RbKAuAs in Ama2, (110) surface, 4.9 Å film / vdW-DF3-opt1 / electron affinity (EA) 2.40 eV
AlBN2 in Pc, (010) face, film thickness 11.3 Å / r²SCAN+rVV10 / electron affinity (EA) 1.82 eV
KLiTe2Zn in I-4m2, (100) face, film thickness 17.3 Å / DFT-HSE06 / electron affinity (EA) 2.86 eV
rock-salt silver monochloride in Fm-3m, (001) face, film thickness 16.3 Å / DFT-r2SCAN / electron affinity (EA) 4.17 eV; vs experiment: AgCl (Fm-3m): electron affinity 3 eV
S6Sn2Te in P-31m, ultrathin sheet, 1 layer thick / HSE06+D3 / electron affinity (EA) 4.71 eV
RbCaSb in P4/nmm, (100) surface, 16.0 Å film / DFT-HSE06 / electron affinity (EA) 2.11 eV
AlBCu2Se4 in I-4, (100) face, film thickness 13.4 Å / DFT-PBEsol / electron affinity (EA) 4.92 eV
SnHgSe2 in R3m, sheet, 3 layers / DFT-HSE06 (remark: doubtful: the run may have ended in a false, metastable or unconverged electronic or spin state) / electron affinity (EA) 4.15 eV
BiInSb2Te6, sheet / DFT-PBEsol (remark: doubtful) / electron affinity (EA) 4.81 eV
PbSSeSn in Cm, (010) face, film thickness 12.6 Å / DFT-PBEsol / electron affinity (EA) 3.54 eV
LaTlSeTe in R3m, (11-20) surface, 6.7 Å film / DFT-r2SCAN / electron affinity (EA) 3.07 eV
BiCa2F in P21/c, (110) face, film thickness 10.6 Å / DFT-r2SCAN / electron affinity (EA) 2.81 eV
anatase hafnium dioxide, (110) face, film thickness 7.0 Å / DFT-PBEsol / electron affinity (EA) 2.51 eV; vs experiment: HfO2 (phase not stated): electron affinity 2.7 eV
Cd2GeSe4 in I-42m, (101) face, film thickness 5.2 Å / HISS / electron affinity (EA) 3.50 eV
Ge2Si in C2, (100) face, 8.3 Å thick hydrogen-passivated film / DFT-r2SCAN (remark: doubtful: the cell isn't fully relaxed) / electron affinity (EA) 3.37 eV
Bi2Se2Te in Immm, (100) face, film thickness 12.7 Å / DFT-HSE06 / electron affinity (EA) 4.15 eV
monoclinic NaSbS2 in C2/c, (001) surface, 14.2 Å film / HSEsol / electron affinity (EA) 3.81 eV
CdPSSe2, ultrathin sheet / WC / electron affinity (EA) 4.29 eV
Pb4CdTe5, (100) film, about 8 Å thick ({322} on the underlying cubic axes), with S for the outermost Te / DFT-PBEsol / electron affinity (EA) 4.10 eV
alpha-cristobalite GeO2 in P41212, (100) surface, 12.5 Å film / TM / electron affinity (EA) 4.64 eV
AgKSe in P4/nmm, (100) face, film thickness 8.9 Å / DFT-HSE06 / electron affinity (EA) 2.51 eV
CdMgTe3Zn in Imm2, (010) face, film thickness 8.9 Å / HISS / electron affinity (EA) 3.27 eV
Mg3Zn3S5Se in Cm, (010) surface, 17.7 Å film / DFT (LDA) / electron affinity (EA) 3.86 eV
Cd2SnSiP4 in I-4, (100) surface, 8.6 Å film / DFT-HSE06 / electron affinity (EA) 3.92 eV